Simulation summary

amorphous HfO2 with 6.7 OH per 100 Å² of surface, reaction O-H* + Hf(NMe2)4 → O-Hf(NMe2)3* + HNMe2 (Hf(NMe2)4 = tetrakis(dimethylamido)hafnium) at a full inhibitor layer of (3-aminopropyl)triethoxysilane (bound by APTES + H* → SiC7H18NO2* + C2H6O; 1.7 per nm²), surface cell area 1.19 nm² | HSE06-D3(BJ)//r2SCAN+rVV10 (remark: not checked against measurements; from a constrained structure, not a true saddle; one patch of a glass that a learned potential made; the true top may be higher) | energy of the transition state with respect to the separated reactants 0.80 eV | Ea from the adsorbed state 1.76 eV